We ran r2SCAN+rVV10 on SnGaLa (P3m1) and found that its volumetric mass density is 6.79 g/cm3, its energy above the convex hull of competing phases is -21 meV per atom, its atomisation energy per atom is 4.41 eV atom⁻¹ and its DOS(E_F) is 0.04 per eV per atom.